First-principles data

Q: What does r2SCAN+U give for K2Li2NpO4 in C2/m?
A: The site-resolved magnetic moment (Np) is 2.61 μB.

Task: estimate the r²SCAN result for Na3Zn2PdO6 in C2/m.
Answer: site-resolved magnetic moment (Zn) 0.06 μB and site-resolved magnetic moment (Pd) 0.14 μB

Q: What does r²SCAN give for Ni4AuIn in F-43m?
A: The site-resolved magnetic moment (Ni) is 0.43 μB.

Q: What does r2SCAN+rVV10 give for K$_{3}$CeY$_{2}$S$_{6}$ in C2/m?
A: The site-resolved magnetic moment (Ce) is 0.99 μB.

Q: What does r²SCAN give for Ti3Te in Pm-3n?
A: The site-resolved magnetic moment (Ti) is 0.32 μB.

Task: estimate the r2SCAN+U+rVV10 result for Pu$_{2}$VCl$_{8}$ in C2/m.
Answer: site-resolved magnetic moment (Pu) 4.69 μB and site-resolved magnetic moment (V) 2.49 μB

Q: What does r2SCAN+U give for Cu$_{5}$Cr$_{2}$O$_{2}$(PO$_{4}$)$_{4}$ in C2/m?
A: The site-resolved magnetic moment (Cr) is 2.36 μB.

Q: What does r2SCAN+rVV10 give for K3CeU3S8 in R-3m?
A: The site-resolved magnetic moment (Ce) is 0.99 μB.